We ran HSE06 hybrid DFT on an In vacancy near the Al2O3/InP(001) interface with In termination (6.5 Å from interface 1 toward the InP bulk, top cation-terminated (001) InP/Al2O3 boundary, bonds to 4 P) (remark: one site in one model; a metastable level; the defect moves or rebonds away from this site; not converged with the cell's size; this method missed its lab check; includes rebonding) and found that its position of the vertical +1 → 0 level above the top of the valence band of InP is 1.75 eV, its lattice relaxation energy following the vertical +1 → 0 transition is 0.44 eV, its position of the vertical 0 → +1 level above the top of the valence band of InP is 0.89 eV, its lattice relaxation energy following the vertical 0 → +1 transition is 0.42 eV and its configuration coordinate displacement ΔQ for the +1/0 transition is 28.3 amu^½ Å.